{"compound": "Ni in fcc Rh (at the Σ7 (321)[-111] STGB)", "system": "replacing Rh, 3.7 solute atoms per nm²", "method": "r²SCAN", "minimum Ni-Rh distance [angstrom]": 2.40, "Ni solute Bader net charge [e]": 0.17, "change in grain boundary normal expansion with respect to the clean boundary [angstrom]": -0.14}
{"compound": "zinc-blende InP", "space_group": "No. 216", "system": "In-on-P antisite defect, charge -1, spin 1/2, about Cs symmetry, nucleus: In with 3 P at 2.56 to 2.61 Å and 1 In at 2.65 Å, 2.65 Å from the atom with the most spin, mean of 2 alike", "method": "r2SCAN on HSE06 geometries", "Voronoi atomic spin population ρ [electrons]": 0.038}
{"compound": "amorphous In-Zn oxide (In:Zn = 1:1)", "system": "O atom (bonded to 3 In; 3.46 Å from the defect) at an O vacancy holding two H (charge +2; as one H on metal and a hydroxyl; the missing O was bonded to 3 In and 1 Zn; nearest metals Zn at 1.8 Å, In at 2.2 Å, In at 2.3 Å, In at 2.8 Å and In at 3.0 Å)", "method": "r²SCAN", "remark": "not checked against measurements; a learned potential made the glass; without the cell's charged background, about 0.2 eV higher per unit of positive charge; with the core hole its sign may differ", "initial-state ΔBE(O 1s) vs. the O mean in the defect-free film [eV]": -0.10, "initial-state contribution to the O 1s binding energy shift, referenced to the same atom with no defect present [eV]": 0.02}
{"compound": "a shorted capacitor of polar (Pca21) Hf0.5Zr0.5O2 (111) between Rh(111) electrodes", "system": "6 cation planes thick, ordered alloy, fcc Rh strained to fit the film, abrupt single-domain model, polarization counted from cubic fluorite, with 1/2 O removed for each outermost cation at its top interface, polarized away from the top interface", "method": "LDA on r2SCAN+rVV10 geometries", "remark": "not checked against measurements", "top-interface n-type SBH change from its stoichiometric value [eV]": -0.26}